Computed values

When an O atom (bonded to 1 H at 0.96 Å and 2 Hf at 2.12 to 2.16 Å; bonded to the added H; 0.2 Å into the monoclinic HfO2 from the interface) at an O vacancy with added 2 H (charge +4; 0.1 Å into the amorphous SiO2 from the interface) in a stack of amorphous SiO2 with a monoclinic HfO2(001) overlayer is calculated with PBEsol ΔSCF on HSE06 geometries (remark: atoms' shifts narrowly missed their lab check; one small model of the interface; the passivant doesn't stay bonded at the defect), the shift in the oxygen 1s binding energy from its average in the interior of the monoclinic HfO2 in the structure without the defect is 3.05 eV, the O 1s initial-state BE shift relative to the average for atoms inside pristine monoclinic HfO2 is 2.03 eV and the final-state term of ΔEB(O 1s) relative to the mean EB inside defect-free monoclinic HfO2 is 1.02 eV. When an O atom (of a hydroxyl; neighbours In at 2.19 Å (which has 6 O), In at 2.23 Å (6 O), Ga at 2.24 Å (6 O); H at 0.981 Å; 0.98 Å from the defect) at interstitial H (charge -1; as a hydroxyl; nearest metals Ga at 2.6 Å, In at 2.7 Å, In at 2.7 Å, In at 2.8 Å and Ga at 3.0 Å) in amorphous In-Ga oxide (In:Ga = 2:1) is calculated with LAK ΔSCF on r2SCAN geometries (remark: a learned potential made the glass; it may ionize in a larger cell; metals trap two of the electrons, and in HSE06 such forms are almost never as stable as charge +1; without the cell's charged background, about 0.2 eV higher per unit of positive charge), the O 1s XPS binding energy shift vs. the mean over O atoms in the defect-free film is 1.77 eV. When an O atom (in C2H3O2; bonded to C; accepting an H bond from O) of reacted acetic acid (split into C2H3O2 (on Ta) and H (on O)) on amorphous Ta2O5 with 4.7 OH per nm² (coverage 0.79 per nm²) is calculated with r2SCAN ΔSCF on r2SCAN+rVV10 geometries (remark: not checked against measurements; one small patch, and a learned potential made the glass; the surface is metastable, as it has a lower form; other products may be lower), the O 1s binding energy minus that of O bonded to C in gaseous AcOH is -1.90 eV, the O 1s BE shift, initial-state part (reference: O bonded to C in gas-phase AcOH) is -0.24 eV and the final-state contribution to the O 1s core-level shift relative to O bonded to C in gas-phase AcOH is -1.66 eV. We ran LAK ΔSCF on r2SCAN geometries on an O atom (neighbours Ga at 1.82 Å (which has 4 O), Ga at 1.88 Å (4 O), Zn at 1.96 Å (3 O); 2.97 Å from the defect) at an O vacancy (charge 0; the missing O was bonded to 1 In and 2 Zn; nearest metals Zn at 1.8 Å, In at 1.8 Å, Zn at 1.8 Å, In at 3.4 Å and In at 3.4 Å) in a-InGaZnO (In:Ga:Zn = 1:3:2) (remark: not checked against measurements; a learned potential made the glass) and found that its O 1s XPS binding energy shift vs. the mean over O atoms in the defect-free film is 0.21 eV. We ran r2SCAN ΔSCF on HSE06 geometries on an O atom (bonded to 1 Al at 1.76 Å and 2 Zn at 1.91 to 1.95 Å; bonded to the added Al; 5.5 Å into the amorphous InGaZnO4 from the other interface) at Al on Ga's site with added H (charge +1; 6.3 Å into the amorphous InGaZnO4 from the interface) in a stack of amorphous SiO2 on amorphous InGaZnO4 (model 2) (remark: atoms' shifts narrowly missed their lab check; one small model of the interface; includes a wider rearrangement of the stack) and found that its O 1s CLS vs. mean BE inside defect-free a-InGaZnO4 is 0.29 eV. When an O atom (bonded to 2 Si at 1.60 to 1.66 Å with an angle of 136°; 3.3 Å from the defect's centre; 0.6 Å into the Si from the interface) at a Si dangling bond (backed by three Si, a model of the Pb1 centre) with P in place of the Si (charge 0; 0.6 Å into the Si from the interface) in a stack of SiO2/Si(001) is calculated with r2SCAN ΔSCF on HSE06 geometries (remark: atoms' shifts narrowly missed their lab check; one small model of the interface; includes this model's interface dipole), the O 1s CLS vs. mean BE inside defect-free a-SiO2 is -1.47 eV. We ran PBEsol ΔSCF on HSE06 geometries on an O atom (bonded to 3 Hf at 2.05 to 2.08 Å; 1.4 Å from the defect's centre; 2.6 Å into the amorphous HfO2 from the SiO2/HfO2 interface nearest the channel's upper face) at an O vacancy (charge 0; 1.6 Å into the amorphous HfO2 from the SiO2/HfO2 interface nearest the channel's upper face) in a stack of HfO2/SiO2 on Si(001) (remark: atoms' shifts narrowly missed their lab check; one small model of the interface; atoms move off their sites; the defect has rebonded away from its first site; a final state kept from drawing electrons into an empty level; includes this model's interface dipole) and found that its O 1s core-level shift relative to the mean binding energy inside the defect-free amorphous SiO2 on the channel's upper face is -1.24 eV, its initial-state contribution to the O 1s core-level shift, referenced to the mean line in the defect-free amorphous SiO2 on the channel's upper face is 0.06 eV and its final-state (core-hole screening) term of the O 1s binding-energy shift relative to the average line in the amorphous SiO2 on the channel's top face without the defect is -1.30 eV. When an O atom (bonded to H and C, and to Mo of the surface) of intact adsorbed 2,2,6,6-tetramethyl-3,5-heptanedione (enol) on adsorbate-free Mo (110) facet (surface coverage 0.65 nm⁻²) is calculated with PBEsol ΔSCF on r2SCAN+rVV10 geometries (remark: not checked against measurements), the core-level O 1s binding-energy shift (relative to O bonded to H and C in gaseous Hthd, after adding the adsorbate-free surface's work function) is 0.01 eV. When an O atom (neighbours Ga at 1.96 Å (which has 4 O), In at 2.22 Å (5 O), In at 2.27 Å (5 O), In at 2.30 Å (6 O); 2.42 Å from the defect) at an O vacancy (charge +2; the missing O was bonded to 4 In; nearest metals In at 2.2 Å, In at 2.4 Å, In at 2.6 Å, Ga at 2.7 Å and In at 2.8 Å) in amorphous In-Ga-Zn oxide (In:Ga:Zn = 2:3:1) is calculated with HSE06 ΔSCF on r2SCAN geometries (remark: not checked against measurements; a learned potential made the glass; without the cell's charged background, about 0.2 eV higher per unit of positive charge), the O 1s XPS binding energy shift vs. the mean over O atoms in the defect-free film is 0.68 eV. When an O atom (neighbours In at 2.10 Å (which has 5 O), In at 2.15 Å (5 O), In at 2.16 Å (6 O); 2.56 Å from the defect) at interstitial H (charge -1; as H on metal; nearest metals In at 1.8 Å, Ga at 2.3 Å, Ga at 2.5 Å, In at 3.0 Å and In at 3.1 Å) in indium gallium oxide (amorphous, 1 In per 2 Ga) is calculated with LAK ΔSCF on r2SCAN geometries (remark: not checked against measurements; a learned potential made the glass; usually not the lowest form at this charge; without the cell's charged background, about 0.2 eV higher per unit of positive charge), the O 1s XPS binding energy shift vs. the mean over O atoms in the defect-free film is -1.23 eV. When an O atom (bonded to 3 Al at 1.80 to 1.90 Å; 2.9 Å from the defect's centre; 4.5 Å into the amorphous Al2O3 from the interface) at an O vacancy (charge 0; 1.9 Å into the amorphous Al2O3 from the interface) in a stack of amorphous-Al2O3/β-Ga2O3(-201) stack is calculated with r2SCAN ΔSCF on HSE06 geometries (remark: atoms' shifts narrowly missed their lab check; one small model of the interface; the glass has partly ordered), the O 1s CLS vs. the same atom with the defect absent is -0.25 eV. We ran PBEsol ΔSCF on HSE06 geometries on an O atom (bonded to 1 C at 1.45 Å and 1 Si at 1.68 Å with an angle of 118°; 2.3 Å from the defect's centre; 0.5 Å into the amorphous SiO2 from the interface) at an O vacancy (charge 0; 0.6 Å into the amorphous SiO2 from the interface) in a stack of 4H-SiC(11-20) with an overlayer of SiO2 (remark: atoms' shifts narrowly missed their lab check; one small model of the interface) and found that its O 1s CLS vs. mean BE inside defect-free a-SiO2 is -0.91 eV, its initial-state (IS) core-level shift ΔEIS of O 1s, with the mean binding energy inside the defect-free amorphous SiO2 taken as zero is 0.43 eV and its total minus initial-state O 1s BE shift, both measured from the mean line inside the amorphous SiO2 with the defect absent is -1.34 eV.